Calculated properties

When the orthorhombic InSb2Zr(010) surface in Amm2 (4.0 Å slab) is calculated with DFT-HSE06, the calculated energy gap is 0.0 eV. When the monoclinic Co2Ni2Pt(001) surface in C2/m (4.0 Å slab) is calculated with DFT-HSE06, the calculated energy gap is 0.0 eV. We ran DFT-PBEsol on the tetragonal Co3Ga2V(110) surface in P4/mmm (5.7 Å slab) and found that its calculated energy gap is 0.0 eV. We ran DFT-HSE06 on tetragonal Cd2Se5Zn3 in I-4m2 and found that its calculated energy gap is 1.8 eV.